Computed values

* MnHgCu3SbO6 (space group #1): DFT (HSE06) HSE06 starting-point band gap for G0W0 1.31 eV
* In2CuGeO6 (space group #15): r2SCAN+rVV10 magnetic moment 0.0 μB per atom
* W2Fe2Cu3O12 (space group #201): r2SCAN+U shear modulus μ 105 GPa, E 270 GPa
* Hf3YN5 (space group #8): r2SCAN meta-GGA calculated minimum direct band gap 1.51 eV